## corundum (alumina), Sc substituting for Al (ScAl), charge state 0, defect concentration 1×10²⁰ cm⁻³, T = 300 K, within the RTA
r²SCAN + T-matrix and Boltzmann transport results
remark: this method missed its lab check
frequency below which phonons carry 50% of the heat: 4.5 THz
phonon mean free path at 50% cumulative thermal conductivity: 58 nm

## LaCoAl4 in Pmma, r2SCAN structure, axes b < c < a
r²SCAN+SOC + Boltzmann transport with a constant mean free path results
remark: not checked against measurements
transverse Lorentz-force magnetoresistance Δρ/ρ (mean over three axes, B × MFP = 100 T nm): 3.5 %
transverse Lorentz-force magnetoresistance Δρ/ρ (mean over three axes, B × MFP = 1000 T nm): 86 %
three-axis-averaged longitudinal orbital magnetoresistance at Bλ = 100 T·nm: 0.83 %
three-axis-averaged longitudinal orbital magnetoresistance at Bλ = 1000 T·nm: 8.6 %

## gas-phase reaction TiBr(NMe2)3 → Ti(NMe2)3 + Br
CCSD(T)//PBE0-D3(BJ) results
DH_298 (bond dissociation enthalpy): 430.6 kJ mol⁻¹

## transition state for diffusion of H into the Si-terminated tetragonal WSi2(112) surface, 8 H adatoms per cell (9.7 per nm²), the least tightly bound one between its lowest-energy adsorbed and absorbed (up to 2.15 Å deep) states, the rest staying on the surface
rev-vdW-DF2 results
vertical position of H above the clean surface's outermost atoms: -1.86 Å
H–Si NN distance: 1.65 Å
H–W NN distance: 1.74 Å
shortest distance from this hydrogen atom to another hydrogen atom of the layer: 3.77 Å
Bader charge of the hydrogen atom: -0.62 e

## clean (110) surface of molybdenum, MoOCl4 adsorbed on a full inhibitor layer of aniline (bound by aniline → C6H6N* + ½ H2; 2.6 per nm²), A = 1.54 nm² per cell
rev-vdW-DF2//r²SCAN+rVV10 results
remark: not checked against measurements; the adsorbed precursor is ionized, so this holds only at about one per cell
adsorption energy of the intact molecule, negative when bound: -2.23 eV

## bare, unpassivated amorphous InGaZnO4, Pt atom (bonded to 8 C) of intact adsorbed Pt(MeCp)Me3, surface concentration Γ = 0.86 nm⁻²
HSE06 ΔSCF on r²SCAN+rVV10 geometries results
remark: not checked against measurements; one small patch, and a learned potential made the glass; less sure for a transition metal in a compound
core-level Pt 4f7/2 binding-energy shift (relative to Pt bonded to 8 C in gaseous Pt(MeCp)Me3): 0.74 eV

## clean iridium (111) surface, reaction SiMe3* → SiMe2* + Me* (further dissociation; following SiMe3(NMe2) → SiMe3* + NMe2*; the grafted Si is bonded to one Ir of the surface), A = 1.02 nm² per surface cell
rev-vdW-DF2//r²SCAN+rVV10 results
remark: not checked against measurements
activation energy from the start of the reaction path: 0.41 eV
reverse barrier: 0.28 eV

## β-Si3N4(0001) with 6.0 × 10¹⁴ NH2/cm² and 6.0 × 10¹⁴ NH/cm², etch step (*N)2TiF2 + HF(g) → (*N)TiF3 + *NH (HF breaking the Ti-N back bond; once the site has reacted with 1 HF; Ti in place of the reacting Si atom; the site also has a dative bond to *NH2), simulation cell of 1.50 nm²
rev-vdW-DF2//r²SCAN+rVV10 results
remark: not checked against measurements; a lower adsorbed state, with the proton already passed, may exist
adsorption energy ΔE_ads of the unreacted species (more negative = more strongly bound): -0.66 eV

## bare TiN(100) slab, reaction [C6H6N]* + Ru(EtCp)2 → EtCp* + [C6H6N]Ru(EtCp) (Ru(EtCp)2 = bis(ethylcyclopentadienyl)ruthenium) at a full inhibitor layer of aniline (bound by aniline → C6H6N* + ½ H2; 4.5 per nm²), A = 1.78 nm² per cell
optB88-vdW//r²SCAN+rVV10 results
remark: not checked against measurements; from a constrained structure, not a true saddle
transition-state level, with the zero of energy at the separated reactants: 6.26 eV
reaction barrier from the adsorbed state: 6.97 eV

## tantalum trialuminide (Al3Ta) in I4/mmm, No. 139, off-stoichiometric, +0.2 at.% Ta, Strukturbericht D0_22
RPBE + transition-state theory with r²SCAN vibrations results
remark: the same calculation in r2SCAN missed its lab check on diffusion in compounds; a lower path may exist
Ea of Al net-transport diffusivity (not tracer) at 300 °C, ∥ c: 2.27 eV
log₁₀ of the c-axis Al diffusivity for net mass transport (not the tracer diffusivity) in cm²/s at 100 °C: -32.5
log₁₀ of the c-axis Al diffusivity for net mass transport (not the tracer diffusivity) in cm²/s at 300 °C: -21.8
log₁₀ of the c-axis Al diffusivity for net mass transport (not the tracer diffusivity) in cm²/s at 400 °C: -18.8

## porous organosilicate glass (SiCOH) with two methyl groups to three Si (modelled as Si27C18O45H54), one Ar atom, at one cell's lowest site, centred 2.88 Å from the nearest atom of the undisturbed glass, closest contact Ar to H 3.01 Å
r²SCAN on r²SCAN+rVV10 geometries results
remark: not checked against measurements; the glass is a bond-switching model
binding energy of the dissolved species in the host (free gas as zero, negative if bound): -0.06 eV

## a shorted capacitor of polar (Pca21) Hf0.5Zr0.5O2 (001) between Mo(110) electrodes, 8 cation planes thick, ordered alloy, bcc Mo strained to fit the film, abrupt single-domain model, polarization counted from cubic fluorite, with 1 O added for each outermost cation at its top interface, polarized away from the top interface, planes counted from the interface that the polarization points away from
r²SCAN+rVV10 results
remark: not checked against measurements
out-of-plane polar cation–anion displacement in cation layer 7: 0.27 Å

## one H atom captured in an O vacancy in a-InSnZnO_x (In:Sn:Zn = 3:1:2), charge state 0, H bonded to Sn (1.86 Å) and In (2.36 Å), closest O 2.67 Å away from H
r2SCAN meta-GGA results
remark: a learned potential made the glass
q_Bader(H): -0.49 e

## amorphous In-Ga-Zn-O (In:Ga:Zn = 2:1:1), In atom (neighbours O at 2.13, 2.14, 2.15, 2.18, 2.25 and 2.33 Å; nearest metal In at 3.22 Å; 5.32 Å from the defect) at an O vacancy (charge +1; the missing O was bonded to 1 Ga and 2 Zn; nearest metals Ga at 1.8 Å, Zn at 2.0 Å, Zn at 2.8 Å, Zn at 3.0 Å and Zn at 3.3 Å)
r2SCAN meta-GGA results
remark: a learned potential made the glass; this form is never the stable one in HSE06
local s spin magnetization inside the PAW sphere: 0.003 electrons
spin-up minus spin-down p occupancy of the atom's PAW sphere: 0.003 electrons
d-projected spin population within the atomic PAW sphere: 0.002 electrons

## dissociation of SiO2 into SiO and O in the gas phase
CCSD(T)//ωB97X-D3(BJ) results
remark: not checked against measurements
BDE at 0 K: 4.34 eV

## cobalt disilicide (CoSi2) in Fm-3m, No. 225, off-center Zr on the Co site
r2SCAN meta-GGA results
remark: not checked against measurements
formation energy relative to the most stable Zr site in the extreme Co-rich limit, where a native defect has zero formation energy: 1.79 eV
formation energy relative to the most stable Zr site in the extreme Si-rich limit, where a native defect has zero formation energy: 0.65 eV
E_f − E_f,min for Zr sites at mid-range chemical potentials: 1.12 eV

## antipolar orthorhombic (Pbca) HfO2 with Sb on 18.8% of the cation sites and compensating vacancies on 4.69% of the O sites, stress-free, one quasi-random Hf26Sb6O61 cell
DFT-LDA results
remark: not checked against measurements; a more distorted form of the stress-free antipolar phase is lower
shortest cell edge in the pseudocubic setting: 4.989 Å
length of the middle pseudocubic axis: 5.071 Å
longest pseudocubic lattice parameter: 5.222 Å

## conversion of adsorbed CH2NC and adsorbed oxygen into adsorbed CHNC and adsorbed OH on Ru(0001)
optB88-vdW//rev-vdW-DF2 results
remark: not checked against measurements
surface reaction energy ΔE, each adsorbate in its own cell: 0.70 eV

## K3Au5Tl in Imma, No. 74, r2SCAN-relaxed structure, a < c < b
PBEsol + Boltzmann transport with a constant mean free path results
remark: the same calculation in r2SCAN missed its lab check
nH(295 K) from the magnitude of the mean Hall coefficient: 0.421 ×10²² cm⁻³
295 K Hall mobility per nm of MFP: 3.68 cm2/V·s

## H at an O vacancy site in amorphous Ga Zn oxide with Ga and Zn in the atomic ratio 1:1, site mean
HISS results
remark: a learned potential made the glass; not checked against measurements
reaction energy of H2 gas with the vacancy to fill it, per H atom, charge 0 empty and +1 filled, Fermi level at the conduction band edge (CBM), negative if favorable: 0.36 eV
reaction energy of H2 gas with the vacancy to fill it, per H atom, charge +2 empty and +1 filled, Fermi level at the conduction band edge (CBM), negative if favorable: -1.58 eV

## gaseous TaF4Cl, name: chlorotetrafluorotantalum
binary-encounter-Bethe (BEB) theory on Hartree-Fock orbitals with an ωB97M-V threshold results
remark: not checked against measurements; Hartree-Fock's electronic state may differ from DFT's
total ionization cross section at an incident electron energy of 200 eV: 8.42 Å²
total ionization cross section at an incident electron energy of 500 eV: 5.50 Å²
total ionization cross section at an incident electron energy of 1000 eV: 3.49 Å²

## interstitial Al in amorphous Hf41Si11N48, geometry-optimized from the largest cavities, site average
PBEsol on r²SCAN geometries results
remark: the same calculation in r2SCAN missed its lab check; a learned potential made the glass; single hops understate the barrier to diffusion
lowest barrier for a single hop: 1.15 eV
saddle-point energy of the lowest-barrier hop relative to bulk Al: 1.41 eV

## hafnium nitride (HfN) in Fm-3m, No. 225, Ta substituting for Hf (TaHf), chemical-potential range limited by precipitation of the pure elements or by vacancies forming spontaneously, without other compounds as competing phases
RPBE on r²SCAN geometries results
remark: not checked against measurements
E_sol(Ta), Hf-rich, μ_Ta = E_bulk(Ta): 1.20 eV
E_sol(Ta), N-rich, μ_Ta = E_bulk(Ta): 0.43 eV

## aqueous cleavage of the Si-Si bond of Si(OH)-Si under the dimer of a nine-atom cage cut from Si(100) and capped with H (a cluster model of silicon) by F⁻, 3 additional explicit H₂O, etchant at 1 mol L⁻¹, associative reaction path
LC-ωPBE-D3(BJ)/SMD//B3LYP-D4 results
remark: this method missed its lab check
ΔG(separated reactants → reactant complex) at 25 °C: 20.4 kJ mol⁻¹
ΔG_TS1 relative to the sum of the isolated reactants (Si–F bond making, T = 25 °C): 49.7 kJ mol⁻¹
free energy of intermediate 1 (adduct) at 25 °C with respect to the separated reactants: 39.1 kJ mol⁻¹
G(TS2) − G(separated reactants) for the Si–Si bond-breaking step at 25 °C: 75.2 kJ mol⁻¹
ΔG(separated reactants → Int2) at 25 °C, with the bond cleaved and a new substituent on the central atom: 71.4 kJ mol⁻¹
free energy of the third activated complex (H transfer) relative to the sum of the individual reactant free energies at 25 °C: 70.3 kJ mol⁻¹

## amorphous SiO2 surface bearing 4.1 OH groups per nm², MoO2Cl2 adsorbed on a full inhibitor layer of butyltrihydroxysilane (bound by Si(nBu)(OH)3 + H* → SiC4H11O2* + H2O; 2.8 per nm²), A = 1.45 nm² per cell
rev-vdW-DF2//r²SCAN+rVV10 results
remark: not checked against measurements; one patch of a glass that a learned potential made; the slab has a lower form
adsorption energy of the intact molecule, negative when bound: -0.80 eV

## Si-terminated fluorite-type NiSi2(111) with one N adatom per surface cell, termination with the outermost layer 0.78 Å above the (Ni) layer beneath it, 151 Å² surface supercell
r2SCAN meta-GGA results
remark: not checked against measurements
share of surface-reflected electrons that conserve k∥: 0.91
interband reflection probability of electrons: 0.26

## pristine copper (111) surface, one impact of a neutral 35 eV Ar atom, incidence ⊥ surface, two top-layer Cu atoms 0.71 and 1.90 Å off the incident axis, slab T = 0 K, depth from the top host atom (+ below, − above)
r²SCAN molecular dynamics results
remark: one trajectory, not a mean
potential energy change at 29.8 fs: 9.43 eV
potential energy change at 43 fs: 14.30 eV
potential energy change at 69 fs: 14.80 eV
potential energy change at 81.4 fs: 14.11 eV
potential energy change at 93.6 fs: 16.73 eV
potential energy change at 118 fs: 18.15 eV

## near-interfacial V_O in an amorphous Al2O3/InGaZnO4 bilayer, both layers amorphous, distance to interface 2 = 2.5 Å, in a-InGaZnO4, nearest neighbors 1 × Ga, 2 × In, 1 × Zn
r2SCAN meta-GGA results
remark: one site in one model; a nearby site is lower; a lower state of another sort isn't counted; not converged with the cell's size; a lower structure may be missing; the same calculation in HSE06 missed its lab check
U_eff (q = +1): -1.72 eV

## deprotonation of [WO(C4H4O6)(OH)2(H2O)] in water to give [WO2(C4H4O6)(OH)]⁻, H2O and H⁺, ligand, in any protonation state: L-tartrate
PBE0-D3(BJ)/SMD//B3LYP-D4 with 12 explicit outer waters results
remark: the same calculation in ωB97M-V/SMD missed its lab check; the method's mean absolute error on like measurements is 2.2 log units
ionisation constant pKa at 25 °C: -1.2

## SiCl2F(a) → SiCl2(a) + F(a) on the Si-terminated (110) face of Mo5Si3
optB88-vdW//rev-vdW-DF2 results
remark: not checked against measurements
surface reaction energy ΔE, each adsorbate in its own cell: 0.00 eV

## gaseous IrO2H, name: hydridodioxoiridium
ωB97X-D3(BJ) results
ZPE: 0.363 eV

## clean Si(001)-2x1 with its in-plane lattice constant changed by −1.5%, reaction Ge (adatom) + Si (top layer) → Ge (top layer) + Si (adatom) (incorporation of an adatom), A = 2.29 nm² per surface cell
rev-vdW-DF2//r²SCAN+rVV10 results
remark: not checked against measurements
E_inc (negative = favorable): 0.05 eV